ferroelectric orthorhombic hafnium dioxide, hydrogen–tantalum complex (H<sub>i</sub>–Ta<sub>Hf</sub>), charge -3, spin 1/2, about C1 symmetry, nucleus: Hf with 7 O at 2.06 to 2.19 Å, 3.48 Å from the atom with the most spin / PBEsol on HSE06 geometries (remark: the electron may be partly the host's own) / Voronoi atomic spin population ρ: 0.011 electrons
3C-carborundum, chromium incorporated on the silicon sublattice (Cr<sub>Si</sub>), 3C polytype, charge 0, spin 1, about Td symmetry, nucleus: Si with 4 C at 1.89 Å, 5.34 Å from the atom with the most spin, mean of 12 alike / r2SCAN on HSE06 geometries / Voronoi atomic spin population ρ: 0.000 electrons